## α-cristobalite SiO2(101) with 4.9 NH2 per nm², etch step (*O)2SiF2 + HF(g) + HF(g) → (*O)SiF3 + *OH + HF(g) (HF breaking the Si-O back bond, with a second HF as the proton's relay; once the site has reacted with 1 HF), 1.63 nm² cell
RPBE//r²SCAN+rVV10 results
remark: not checked against measurements; a better way to the gas may need less; the surface is metastable, as it has a lower form
E_des of the gaseous product: 0.10 eV